Computed values

| Crystal | Symmetry | Method | Result |
|---|---|---|---|
| CsTl2U3S8 | Cm | r²SCAN+rVV10 | U–S nearest-neighbor distance 2.63 Å; Tl–S nearest-neighbor distance 2.90 Å; Cs–S nearest-neighbor distance 3.33 Å |
| FrHI4 | P-1 | r²SCAN+rVV10 | H–I nearest-neighbor distance 1.68 Å; I–I nearest-neighbor distance 2.92 Å; Fr–I nearest-neighbor distance 3.96 Å |